Calculated properties

Formula, Space group, Case, Method, Remark, Conduction-band effective mass [mₑ]
AgGaP₂Se₅S, P1, -, r²SCAN+D3(BJ), -, 0.24
La₂GeI₂, P3̄m1, "2D form, 1 layer thick", r²SCAN+D3(BJ), -, 0.31
Ba₂Ga₂O₅, C2/m, -, TASK, -, 0.42
Cs₃RbSc₄S₈, R3m, -, SG4, -, 0.63
Sr2In2O5, C2/m, -, r²SCAN+rVV10, -, 0.29
InGaSe₂, P3m1, "2D form, number of layers: 3", rev-vdW-DF2, -, 0.13
Sr₆SiGeN₆, R3, -, r2SCAN, -, 1.21
CaSiN₂, I4̄2d, -, r2SCAN, -, 1.34
Li2CdSiS4, I-4, -, HISS, -, 0.37
Ga6Al4As3NP6, C2, -, r2SCAN, -, 0.39
Fr₂Na₃I₅, C2/m, -, HSE03, -, 0.30
Ga₄Si₂SeS, I4̄, -, r2SCAN, doubtful: two programs disagree under PBEsol, 0.27